We ran r2SCAN meta-GGA on NbMo (space group Imma) and found that its CIE 1976 lightness is 81, its redness (a*) is 0.00, its b* value is 0.00 and its chroma C* is 1.
When V6O5F19 (space group P1) is calculated with HSE06 hybrid DFT, the calculated energy gap is 3.54 eV.
When CsZr2(AsO4)3 (space group R-3c) is calculated with r2SCAN meta-GGA, the elastic modulus c11 is 115 GPa, the elastic modulus c12 is 53.5 GPa, the elastic modulus c13 is 86.3 GPa, the elastic modulus c33 is 182 GPa, the elastic modulus c44 is 67.7 GPa and the elastic modulus c14 is -11.5 GPa.
When Tm3Pd4Ge4 (space group Immm) is calculated with r2SCAN meta-GGA, the plasma energy ħω_p is 3.08 eV, the Fermi-surface rms average of v_F is 3.37 ×10⁵ m/s, the resistivity–mean free path product (ρλ) is 20.4 ×10⁻¹⁶ Ω m², the lowest free-carrier plasma energy is 2.52 eV, the largest principal value of ω_p is 3.62 eV and the ρ_0λ along the best axis is 16.5 ×10⁻¹⁶ Ω m².
We ran r2SCAN+rVV10 on PbTcBr6 (space group C2/m) and found that its d_NN(Tc–Br) is 2.51 Å and its d_NN(Pb–Br) is 3.04 Å.
When Ce2GeCl2 (space group P-3m1) is calculated with r2SCAN+rVV10, the ΔE_f is -1.90 eV per atom.
When Fe2OF3 (space group Amm2) is calculated with r2SCAN+U, the cell volume per atom is 11.6 Å3/atom.
We ran r2SCAN shifted to the HSE06 gap on HfFeH3 (space group Cmcm) and found that its refractive index along the a axis at 589 nm is 4.37, its b-axis refractive index at 589 nm is 3.98 and its refractive index along the c axis at 589 nm is 4.01.
We ran r2SCAN+rVV10 on CuPtCl6 (space group C2/m) and found that its effective electron mass at 13° to the [101] direction is 9.2 m₀ and its m_e* along b is 22 m₀.
We ran r2SCAN+rVV10 shifted to the HSE06 gap on Bi4MnTe7 (space group C2/m) and found that its static index of refraction (electronic only) is 4.53, its high-frequency dielectric constant is 20.5, its refractive index at a wavelength of 589 nm is 5.63, its long-wavelength refractive-index anisotropy is 0.607, its 589 nm birefringence is 0.396 and its photon energy hν at the 1 per micron onset of direct absorption is 1.32 eV.
When Sr4Ru6O18F (space group I23) is calculated with r2SCAN meta-GGA, the ΔE_f is -1.86 eV per atom.
When Ni8ZnSi2 (space group C2/m) is calculated with r2SCAN meta-GGA, the CIE 1976 lightness is 81, the redness (a*) is 1, the b* value is 8 and the chroma C* is 8.
We ran r2SCAN shifted to the HSE06 gap on Ag2Cr2O7 (space group P-1) and found that its calculated optical absorption onset relative to E_g is 0.07 eV, its photon energy hν at the 10 per micron onset of direct absorption is 2.69 eV, its α_direct at λ = 589 nm is 0.00 per μm and its ideal PCE at 0.5 μm absorber thickness (direct transitions only) is 10.9 %.
We ran HSE06 hybrid DFT on Mn2ScSe3 (space group C2/m) and found that its calculated energy gap is 0.20 eV.
We ran r2SCAN meta-GGA on half-Heusler ZrNiSb and found that its unscreened Drude ħω_p is 4.46 eV, its energy of the lowest plasmon mode is 16.72 eV, its percentage of solar radiation absorbed by an opaque slab is 57 %, its luminous transmittance T_lum for a 10 nm thin film is 34 % and its average interband contribution to Im(ε) in the 800–2500 nm range is 5.3.
When Sc4AsPS2 (space group P2/m) is calculated with r2SCAN meta-GGA, the elastic modulus c11 is 181 GPa, the elastic modulus c12 is 48.8 GPa, the elastic modulus c13 is 61.3 GPa, the elastic modulus c22 is 186 GPa, the elastic modulus c23 is 63.2 GPa and the elastic modulus c33 is 172 GPa.
When Ta3S4 (space group C2/m) is calculated with r2SCAN meta-GGA, the average net Bader charge per Ta atom is 1.52 e and the average net Bader charge per S atom is -1.14 e.
We ran r2SCAN+rVV10 on La4C2S (space group R-3m) and found that its sulfur 3p band centre (filled states only, Fermi level at zero) is -4.13 eV.
When Ba2Ca2SbAsO (space group I4mm) is calculated with r2SCAN+rVV10, the bulk modulus B_0 is 48 GPa.
When CuInSiSe4 (space group I-4) is calculated with r2SCAN+rVV10, the m_e* in the ab plane is 0.17 m₀ and the electron mass parallel to the c-axis is 0.41 m₀.
When NaSc2UO6 (space group R3) is calculated with r2SCAN+U, the density of states effective mass for electrons is 12 m₀, the effective DOS N_c (T = 300 K) is 1e+21 per cm³, the energy distance to the next-lowest conduction band with the same spin orientation is 0.06 eV, the E_CBM(opposite spin) − E_CBM is 0.31 eV, the m_dh* is 27 m₀ and the hole effective density of states (Nv) at 300 K is 3.5e+21 per cm³.
We ran r2SCAN + SOC on RbBrCl (space group I4/mmm) and found that its spin splitting of the valence band is 0.00 meV, its k-linear spin-splitting coefficient of the valence band is 0.00 eV Å, its magnitude of the conduction-band spin splitting is 0.00 meV and its conduction-band spin-splitting coefficient α is 0.00 eV Å.
We ran r2SCAN meta-GGA on K3Rh(C2O4)2Cl2·4H2O (space group C2/m) and found that its B/G is 2.13, its longitudinal speed of sound is 4.05 km s⁻¹, its speed of sound (transverse waves) is 2.18 km s⁻¹, its mean sound speed is 2.43 km s⁻¹, its θ_Debye is 310 K and its minimum lattice thermal conductivity κ_min is 0.86 W/m·K.
When BaMgPt2In (space group I-4m2) is calculated with r2SCAN meta-GGA, the average net Bader charge per Ba atom is 1.29 e, the average net Bader charge per Mg atom is 1.54 e, the average net Bader charge per Pt atom is -1.59 e and the average net Bader charge per In atom is 0.34 e.